First-principles data

galena (PbS) [Fm-3m], N on S's site, in the growth that favours it most / r2SCAN+rVV10 with HSE06 band edges / charge-state +1 formation energy (EF at the VB maximum) 3.77 eV / charge-state 0 formation energy (EF at the VB maximum) 3.25 eV / charge-state -1 formation energy (EF at the VB maximum) 3.25 eV